Simulation summary

[PET-OMAD-S (machine-learned potential)] Hg₃STe₂ in Imm2, No. 44 (remark: without LO-TO splitting): ω_max(Γ) = 245 1/cm